Computed values

Compound; Space group; System; Theory; Remark; Result
AlCl3 adsorbed on monolayer WSe2 (freestanding); -; associative (non-dissociative) adsorption at 0.66 nm⁻²; r2SCAN+rVV10; -; "deformation energy of the surface 0.02 eV; deformation energy of the adsorbate 0.28 eV; interaction energy of the deformed adsorbate and surface -1.06 eV; nonlocal dispersion term of the adsorption energy -0.36 eV; zero-point energy change on adsorption 0.02 eV; highest harmonic wavenumber of the adsorbate 570 cm-1"
Pt; Fm-3m; interstitial H (H_{i}), P_H2 = 1 bar, solid solution only, compounds not considered; PBEsol on rescaled r2SCAN geometries; run without spin, though r2SCAN would give the crystal moments; "log10 of the solubility in H atoms per host atom (100 °C) -8.3; log10 of the solubility in H atoms per host atom (400 °C) -5.6; log10 of the solubility in H atoms per host atom (800 °C) -4.4"
acetic acid adsorbed on a free monolayer of MoS2; -; associative (non-dissociative) adsorption at 0.72 nm⁻²; r2SCAN+rVV10; -; "shortest nonbonded distance from adsorbate C to surface S 3.22 Å; largest change in C-H bond length on adsorption 0.007 Å; largest change in C-O bond length on adsorption -0.003 Å; largest change in O-H bond length on adsorption 0.002 Å"
aqueous [Ru(NH2OH)2(OH)(H2O)3]²⁺ ion; -; "octahedral, doublet, ligand bound by 2 amine N, protonated at O on N ×2; ligand, in any protonation state: hydroxylamine"; B3LYP-D4/C-PCM with no outer waters; -; "O-H bond length of the most positive H 0.972 Å; zero-point energy 467.4 kJ/mol; coordination number of Ru 6"